First-principles data

Calculations on a Ba<sub>Hf</sub>-S<sub>O</sub> pair in m-hafnium dioxide (charge +1, spin 1/2, on the O site with 3 Hf at a mean 2.08 Å, about C1 symmetry, nucleus: O with 1 S at 1.66 Å, 2 Hf at 2.19 to 2.27 Å and 1 Ba at 2.59 Å, 1.66 Å from the atom with the most spin) with PBEsol on HSE06 geometries (remark: this charge is never the stable one) yield an isotropic part of the ¹⁷O hyperfine tensor of -19.3 MHz, an A<sub>dip</sub>(¹⁷O) (A∥ = A<sub>iso</sub> + 2A_dip) of -19.0 MHz, a ¹⁷O quadrupole coupling constant of -7.02 MHz and an integrated spin magnetization in the atom's Voronoi volume of 0.117 electrons. With PBEsol on HSE06 geometries, we obtain for Nb on Zr's site next to Sc on Zr's site in monoclinic ZrO2 (P21/c) (charge -1, spin 1/2, about C1 symmetry, nucleus: O with 1 Nb at 2.04 Å and 2 Zr at 2.05 to 2.18 Å, 2.04 Å from the atom with the most spin) an isotropic part of the ¹⁷O hyperfine tensor of 3.26 MHz, an A<sub>dip</sub>(¹⁷O) (A∥ = A<sub>iso</sub> + 2A_dip) of -2.69 MHz, a ¹⁷O quadrupole coupling constant of -1.16 MHz and an integrated spin magnetization in the atom's Voronoi volume of 0.027 electrons. Calculations on an As<sub>Si</sub>-Zr<sub>Si</sub> pair in α-quartz silicon(IV) oxide (charge 0, spin 1/2, about C1 symmetry, nucleus: O with 1 Si at 1.63 Å and 1 As at 1.75 Å, 1.75 Å from the atom with the most spin) with DD-PBE0 on HSE06 geometries (remark: this charge is never the stable one) yield an isotropic part of the ¹⁷O hyperfine tensor of -38.0 MHz, an A<sub>dip</sub>(¹⁷O) (A∥ = A<sub>iso</sub> + 2A_dip) of -9.52 MHz, a ¹⁷O quadrupole coupling constant of -7.58 MHz and an integrated spin magnetization in the atom's Voronoi volume of 0.051 electrons. With PBEsol on HSE06 geometries, we obtain for a La<sub>Al</sub>-O<sub>i</sub> pair in α-aluminium oxide (charge +1, spin 1/2, about C1 symmetry, nucleus: O with 3 Al at 1.81 to 1.93 Å and 1 La at 2.16 Å, 2.4 Å from the atom with the most spin) an isotropic part of the ¹⁷O hyperfine tensor of -3.31 MHz, an A<sub>dip</sub>(¹⁷O) (A∥ = A<sub>iso</sub> + 2A_dip) of -6.26 MHz, a ¹⁷O quadrupole coupling constant of 2.96 MHz and an integrated spin magnetization in the atom's Voronoi volume of 0.035 electrons.